* rock-salt ScS in Fm-3m, Na substituting for Sc, 1 in 16: r²SCAN+rVV10 density of states within about 0.4 eV of the Fermi level 0.483 states/eV per atom
* MnSn2 in I4/mcm, Y substituting for Sn, 1 in 16: HSE03 density of states within about 0.4 eV of the Fermi level 0.458 states/eV per atom, spin polarisation near the Fermi level -16.61 %, net spin moment of the cell 32.04 μB, largest spin moment on one atom 4.326 μB
* Sc₂CoSiGe in C2/m, hafnium replacing scandium (6-fold site), 1 of 12 replaced: r²SCAN density of states within about 0.4 eV of the Fermi level 0.594 states/eV per atom
* CoAu₂Ga₂ in P3m1: vdW-DF-cx density of states within about 0.4 eV of the Fermi level 0.727 states/eV per atom, spin polarisation near the Fermi level -39.76 %, largest spin moment on one atom 0.890 μB
* Nb₅Se₄ in I4/m, silicon replacing niobium (7-fold site), 1 of 15 replaced: OFR2 density of states within about 0.4 eV of the Fermi level 0.516 states/eV per atom
* Hf₂ZrTiSe₈ in P1, chlorine replacing selenium (site 4 of 8), 1 of 16 replaced: rVV10 (remark: doubtful: it relaxed to a cell whose proportions differ from the given one's by over 8%) density of states within about 0.4 eV of the Fermi level 0.362 states/eV per atom
* HfTe₄ in C2/c, iodine replacing tellurium, 1 of 24 replaced: HSE density of states within about 0.4 eV of the Fermi level 0.179 states/eV per atom
* Ti₇CuAl₆ in P2/m, magnesium replacing titanium (site 2 of 4), 1 of 14 replaced: GGA-PBEsol density of states within about 0.4 eV of the Fermi level 0.878 states/eV per atom
* Pd₅Zn₆ in C2/m, platinum replacing palladium (site 3 of 3), 1 of 15 replaced: OFR2 density of states within about 0.4 eV of the Fermi level 0.306 states/eV per atom
* TaWMo14 in P4/mmm, Hf substituting for Mo (site 3 of 5), 1 in 28: HISS density of states within about 0.4 eV of the Fermi level 0.360 states/eV per atom
* Fr₂CuF₆ in Fm3̄m, silver replacing copper, 1 of 4 replaced: r²SCAN+rVV10 (remark: doubtful: the cells may differ in a second way, such as a distortion that only some of them made, so their differences needn't come from the stated change) density of states within about 0.4 eV of the Fermi level 0.289 states/eV per atom, spin polarisation near the Fermi level 81.77 %
* niobium monophosphide in P2₁/m: GGA-PBEsol density of states within about 0.4 eV of the Fermi level 0.524 states/eV per atom
* Ti₁₀Ga₃As₃ in P6̄2m, hafnium replacing titanium (next to 2 As, 3 Ga and 10 Ti), 1 of 20 replaced: rMS-RPBEl density of states within about 0.4 eV of the Fermi level 0.696 states/eV per atom
* L12 VPd₃, bismuth replacing palladium, 1 of 24 replaced: HSE density of states within about 0.4 eV of the Fermi level 0.236 states/eV per atom, spin polarisation near the Fermi level 28.51 %, net spin moment of the cell 15.95 μB, largest spin moment on one atom 1.985 μB
* SrCa₃Ag₃Pd in Pmm2: r²SCAN density of states within about 0.4 eV of the Fermi level 0.557 states/eV per atom
* Mn₇P₄ in P6̄m2, neutral interstitial carbon atom, 33-atom supercell: r²SCAN density of states within about 0.4 eV of the Fermi level 0.485 states/eV per atom, spin polarisation near the Fermi level -18.91 %, net spin moment of the cell 54.19 μB, largest spin moment on one atom 3.962 μB